Simulation summary

| crystal | space group | functional | result |
|---|---|---|---|
| HfMo3 | Immm | r²SCAN | interband imaginary permittivity ε″ at 0.5 eV 73; interband imaginary permittivity ε″ at 0.75 eV 58; interband imaginary permittivity ε″ at 1 eV 50; interband imaginary permittivity ε″ at 1.25 eV 46; interband imaginary permittivity ε″ at 1.5 eV 37; interband imaginary permittivity ε″ at 2 eV 31 |
| dizirconium carbide | #164 | r²SCAN | interband imaginary permittivity ε″ at 0.5 eV 22; interband imaginary permittivity ε″ at 0.75 eV 38; interband imaginary permittivity ε″ at 1 eV 47; interband imaginary permittivity ε″ at 1.25 eV 25; interband imaginary permittivity ε″ at 1.5 eV 16; interband imaginary permittivity ε″ at 2 eV 15 |
| half-Heusler GdAuPb | - | r²SCAN | interband imaginary permittivity ε″ at 0.5 eV 9.3; interband imaginary permittivity ε″ at 0.75 eV 12; interband imaginary permittivity ε″ at 1 eV 13; interband imaginary permittivity ε″ at 1.25 eV 28; interband imaginary permittivity ε″ at 1.5 eV 29; interband imaginary permittivity ε″ at 2 eV 26 |
| TiCo4In | F-43m | r²SCAN | interband imaginary permittivity ε″ at 3 eV 17; interband imaginary permittivity ε″ at 5 eV 7.2 |
| Hf2Pt9Cu | P4/mmm | r²SCAN | interband imaginary permittivity ε″ at 0.5 eV 48; interband imaginary permittivity ε″ at 0.75 eV 33; interband imaginary permittivity ε″ at 1 eV 27; interband imaginary permittivity ε″ at 1.25 eV 23; interband imaginary permittivity ε″ at 1.5 eV 27; interband imaginary permittivity ε″ at 2 eV 37 |
| TiBi | #129 | r²SCAN+rVV10 | interband imaginary permittivity ε″ at 0.5 eV 26; interband imaginary permittivity ε″ at 0.75 eV 21; interband imaginary permittivity ε″ at 1 eV 16; interband imaginary permittivity ε″ at 1.25 eV 18; interband imaginary permittivity ε″ at 1.5 eV 22; interband imaginary permittivity ε″ at 2 eV 15 |
| Ba2PdZn3 | #69 | r²SCAN | interband imaginary permittivity ε″ at 3 eV 5.2; interband imaginary permittivity ε″ at 5 eV 2.9 |
| Pd4CuAs2 | P4/mmm | r²SCAN | interband imaginary permittivity ε″ at 3 eV 12; interband imaginary permittivity ε″ at 5 eV 5.7 |
| WRhB | Cmcm | r²SCAN | interband imaginary permittivity ε″ at 0.5 eV 61; interband imaginary permittivity ε″ at 0.75 eV 67; interband imaginary permittivity ε″ at 1 eV 63; interband imaginary permittivity ε″ at 1.25 eV 47; interband imaginary permittivity ε″ at 1.5 eV 42; interband imaginary permittivity ε″ at 2 eV 28 |
| CrNiPt2 | P4/mmm | r²SCAN | interband imaginary permittivity ε″ at 0.5 eV 78; interband imaginary permittivity ε″ at 0.75 eV 72; interband imaginary permittivity ε″ at 1 eV 46; interband imaginary permittivity ε″ at 1.25 eV 37; interband imaginary permittivity ε″ at 1.5 eV 27; interband imaginary permittivity ε″ at 2 eV 23 |
| Pt2CuGe | #123 | r²SCAN | interband imaginary permittivity ε″ at 0.5 eV 19; interband imaginary permittivity ε″ at 0.75 eV 14; interband imaginary permittivity ε″ at 1 eV 15; interband imaginary permittivity ε″ at 1.25 eV 16; interband imaginary permittivity ε″ at 1.5 eV 16; interband imaginary permittivity ε″ at 2 eV 18 |
| Sc3AgGa2 | #123 | r²SCAN | interband imaginary permittivity ε″ at 3 eV 14; interband imaginary permittivity ε″ at 5 eV 8.3 |
| Ca2P | #139 | r²SCAN+rVV10 | interband imaginary permittivity ε″ at 3 eV 6.7; interband imaginary permittivity ε″ at 5 eV 7.0 |
| Hf2TaTe6 | C2/m | r²SCAN+rVV10 | interband imaginary permittivity ε″ at 3 eV 5.6; interband imaginary permittivity ε″ at 5 eV 10 |
| Zr6CoBi2 | #189 | r²SCAN | interband imaginary permittivity ε″ at 3 eV 16; interband imaginary permittivity ε″ at 5 eV 10 |
| La3MgAg4 | P4/mmm | r²SCAN | interband imaginary permittivity ε″ at 3 eV 7.5; interband imaginary permittivity ε″ at 5 eV 6.0 |
| CaRh2B2 | I4/mmm | r²SCAN | interband imaginary permittivity ε″ at 0.5 eV 70; interband imaginary permittivity ε″ at 0.75 eV 41; interband imaginary permittivity ε″ at 1 eV 27; interband imaginary permittivity ε″ at 1.25 eV 24; interband imaginary permittivity ε″ at 1.5 eV 16; interband imaginary permittivity ε″ at 2 eV 13 |
| BaSc4Zn5 | P4/mmm | r²SCAN | interband imaginary permittivity ε″ at 0.5 eV 45; interband imaginary permittivity ε″ at 0.75 eV 24; interband imaginary permittivity ε″ at 1 eV 17; interband imaginary permittivity ε″ at 1.25 eV 17; interband imaginary permittivity ε″ at 1.5 eV 20; interband imaginary permittivity ε″ at 2 eV 16 |
| ThRu4B4 | I41/acd | r²SCAN | interband imaginary permittivity ε″ at 0.5 eV 15; interband imaginary permittivity ε″ at 0.75 eV 22; interband imaginary permittivity ε″ at 1 eV 32; interband imaginary permittivity ε″ at 1.25 eV 34; interband imaginary permittivity ε″ at 1.5 eV 35; interband imaginary permittivity ε″ at 2 eV 31 |
| Pr2Mn3Cu9As7 | #174 | r²SCAN | interband imaginary permittivity ε″ at 0.5 eV 15; interband imaginary permittivity ε″ at 0.75 eV 13; interband imaginary permittivity ε″ at 1 eV 16; interband imaginary permittivity ε″ at 1.25 eV 21; interband imaginary permittivity ε″ at 1.5 eV 25; interband imaginary permittivity ε″ at 2 eV 24 |
| Zr2Ir5Al | #55 | r²SCAN | interband imaginary permittivity ε″ at 0.5 eV 45; interband imaginary permittivity ε″ at 0.75 eV 43; interband imaginary permittivity ε″ at 1 eV 35; interband imaginary permittivity ε″ at 1.25 eV 27; interband imaginary permittivity ε″ at 1.5 eV 26; interband imaginary permittivity ε″ at 2 eV 22 |
| La2YAs3 | #164 | r²SCAN+rVV10 | interband imaginary permittivity ε″ at 3 eV 8.9; interband imaginary permittivity ε″ at 5 eV 8.5 |
| Hg2GePo4 | #82 | r²SCAN+rVV10 | interband imaginary permittivity ε″ at 3 eV 11; interband imaginary permittivity ε″ at 5 eV 7.6 |
| rutile-type ruthenium oxide | - | r²SCAN | interband imaginary permittivity ε″ at 0.5 eV 17; interband imaginary permittivity ε″ at 0.75 eV 23; interband imaginary permittivity ε″ at 1 eV 19; interband imaginary permittivity ε″ at 1.25 eV 18; interband imaginary permittivity ε″ at 1.5 eV 17; interband imaginary permittivity ε″ at 2 eV 9.6 |
| Ti2Ni4Cu3 | #164 | r²SCAN | interband imaginary permittivity ε″ at 3 eV 21; interband imaginary permittivity ε″ at 5 eV 7.6 |
| Sc3Ag8 | #12 | r²SCAN | interband imaginary permittivity ε″ at 0.5 eV 53; interband imaginary permittivity ε″ at 0.75 eV 49; interband imaginary permittivity ε″ at 1 eV 35; interband imaginary permittivity ε″ at 1.25 eV 24; interband imaginary permittivity ε″ at 1.5 eV 20; interband imaginary permittivity ε″ at 2 eV 15 |
| TaAl2 | Cmcm | r²SCAN | interband imaginary permittivity ε″ at 0.5 eV 36; interband imaginary permittivity ε″ at 0.75 eV 32; interband imaginary permittivity ε″ at 1 eV 27; interband imaginary permittivity ε″ at 1.25 eV 21; interband imaginary permittivity ε″ at 1.5 eV 19; interband imaginary permittivity ε″ at 2 eV 20 |
| Ag4Zn2Ga | #65 | r²SCAN | interband imaginary permittivity ε″ at 3 eV 11; interband imaginary permittivity ε″ at 5 eV 3.0 |
| Y3Pd4Sn | Pm | r²SCAN | interband imaginary permittivity ε″ at 3 eV 10; interband imaginary permittivity ε″ at 5 eV 7.0 |
| Nb7Ru6B8 | #175 | r²SCAN | interband imaginary permittivity ε″ at 3 eV 24; interband imaginary permittivity ε″ at 5 eV 14 |
| Ca3NiGa3Si2 | #189 | r²SCAN | interband imaginary permittivity ε″ at 0.5 eV 10; interband imaginary permittivity ε″ at 0.75 eV 17; interband imaginary permittivity ε″ at 1 eV 23; interband imaginary permittivity ε″ at 1.25 eV 33; interband imaginary permittivity ε″ at 1.5 eV 26; interband imaginary permittivity ε″ at 2 eV 30 |
| TiNiIrGa | #119 | r²SCAN | interband imaginary permittivity ε″ at 0.5 eV 40; interband imaginary permittivity ε″ at 0.75 eV 31; interband imaginary permittivity ε″ at 1 eV 29; interband imaginary permittivity ε″ at 1.25 eV 30; interband imaginary permittivity ε″ at 1.5 eV 31; interband imaginary permittivity ε″ at 2 eV 26 |